Simulation summary

We ran rev-vdW-DF2 on atomic B on the Si-terminated tetragonal WSi2(112) surface (1.2 B atoms/nm², most stable site) (remark: this method missed its lab check on pure metals; metastable, as a structure with a displaced host atom lies lower) and found that its energy change on dissociating gaseous BH3 into one B adatom and 3/2 H2(g) (negative if energy is released) is 0.14 eV.

We ran HSE06-D3(BJ) on r²SCAN+rVV10 geometries on a single HCl molecule on free-standing graphene with a 6-atom ring vacancy (remark: r2SCAN+rVV10 missed its lab check on the few such cases measured; the molecule can also react with the sheet) and found that its physisorption energy (negative if bound) is -0.252 eV.

We ran ωB97M-V//r²SCAN+rVV10 on the reaction As4(g) → As4* (adsorption of a growth species) on clean (111)B surface of InAs with 2×2 reconstruction (1.92 nm² cell) (remark: not checked against measurements) and found that its E_ads (negative for exothermic adsorption) is -0.63 eV.

We ran RPBE on rescaled rev-vdW-DF2 geometries on P adsorbed on Si/Ti-terminated TiSi(210) (axes b < c < a, 1.0 P atoms/nm², most stable site) (remark: the same calculation in rev-vdW-DF2 missed its lab check on pure metals) and found that its energy change on dissociating gaseous PH3 into one P adatom and 3/2 H2(g) (negative if energy is released) is -0.69 eV.

We ran r²SCAN+rVV10 on the reaction P2(g) → P2* (adsorption of a growth species) on clean InSb (110) facet (1.80 nm² cell) (remark: not checked against measurements) and found that its E_ads (negative for exothermic adsorption) is -1.06 eV.

We ran RPBE on rescaled rev-vdW-DF2 geometries on H* on Mo(111) (1.9 H atoms/nm², most stable site) (remark: the same calculation in rev-vdW-DF2 missed its lab check on pure metals) and found that its dissociative adsorption energy of gaseous H2 per H atom (negative for exothermic adsorption) is -0.48 eV.

When adsorbed Cl on the stepped (10-15) face of Ru (1.0 Cl atoms/nm², most stable site) is calculated with BEEF-vdW on rescaled rev-vdW-DF2 geometries (remark: the same calculation in rev-vdW-DF2 missed its lab check on pure metals), the reaction energy of HCl(g) → Cl* + ½ H2(g), negative if exothermic is -1.82 eV.

When atomic O on the Si-terminated PtSi(011) surface (axes b < a < c, 1.3 O atoms/nm², most stable site) is calculated with RPBE on rescaled rev-vdW-DF2 geometries (remark: the same calculation in rev-vdW-DF2 missed its lab check on pure metals; metastable, as a structure with a displaced host atom lies lower), the energy change on adsorbing one oxygen atom from gaseous H2O, leaving H2 in the gas phase (negative if energy is released) is -0.21 eV.

We ran r²SCAN+rVV10 on rescaled rev-vdW-DF2 geometries on atomic B on the Si-terminated NiSi2(111) surface (2.0 B atoms/nm², most stable site) (remark: the same calculation in rev-vdW-DF2 missed its lab check on pure metals) and found that its energy change on dissociating gaseous BH3 into one B adatom and 3/2 H2(g) (negative if energy is released) is 0.96 eV.

We ran r²SCAN+rVV10 on rescaled rev-vdW-DF2 geometries on atomic O on the stepped Ir(211) surface (1.4 O atoms/nm², most stable site) (remark: the same calculation in rev-vdW-DF2 missed its lab check on pure metals) and found that its energy change on adsorbing one oxygen atom from gaseous H2O, leaving H2 in the gas phase (negative if energy is released) is -0.23 eV.

When one Ar atom on free-standing graphene with a four-atom hole (one C and its three neighbours) is calculated with HSE06-D3(BJ) on r²SCAN+rVV10 geometries (remark: r2SCAN+rVV10 missed its lab check on the few such cases measured), the physisorption energy (negative if bound) is -0.095 eV.

When one He atom on free-standing graphene with a 16-atom hole (four rings, fused as in pyrene) whose 10 rim atoms each carry one F is calculated with r²SCAN+rVV10 (remark: r2SCAN+rVV10 missed its lab check on the few such cases measured), the physisorption energy (negative if bound) is -0.021 eV.

We ran r²SCAN+rVV10 on the reaction GaCl(g) → GaCl* (adsorption of a growth species) on H/InN(000-1) (H on three top atoms in four, 1.30 nm² cell) (remark: not checked against measurements) and found that its E_ads (negative for exothermic adsorption) is -1.81 eV.

When a single N2 molecule on freestanding single-layer 1H-MoS2 with a V_MoS6 vacancy complex (one Mo and all six neighbouring S removed) is calculated with rev-vdW-DF2 on r²SCAN+rVV10 geometries (remark: r2SCAN+rVV10 missed its lab check on the few such cases measured; the molecule can also react with the sheet), the physisorption energy (negative if bound) is -0.122 eV.

We ran rev-vdW-DF2 on atomic Cl on the Al-terminated γ-TiAl(110) surface (indices of the four-atom cell, 1.5 Cl atoms/nm², most stable site) (remark: this method missed its lab check on pure metals) and found that its reaction energy of HCl(g) → Cl* + ½ H2(g), negative if exothermic is -1.38 eV.

We ran RPBE on rescaled rev-vdW-DF2 geometries on B adsorbed on Si/Ti-terminated Ti5Si3(0001) (2.1 B atoms/nm², most stable site) (remark: the same calculation in rev-vdW-DF2 missed its lab check on pure metals) and found that its energy change on dissociating gaseous BH3 into one B adatom and 3/2 H2(g) (negative if energy is released) is -0.18 eV.

We ran RPBE on rescaled rev-vdW-DF2 geometries on atomic Cl on the Si-terminated IrSi(011) surface (axes b < a < c, 1.3 Cl atoms/nm², most stable site) (remark: the same calculation in rev-vdW-DF2 missed its lab check on pure metals) and found that its reaction energy of HCl(g) → Cl* + ½ H2(g), negative if exothermic is -1.07 eV.

We ran RPBE on rescaled rev-vdW-DF2 geometries on Si/Ni(100) (ferromagnetic) (1.8 Si atoms/nm², most stable site) (remark: the same calculation in rev-vdW-DF2 missed its lab check on pure metals) and found that its energy of Si(s) → adsorbed Si, negative if exothermic is -1.11 eV.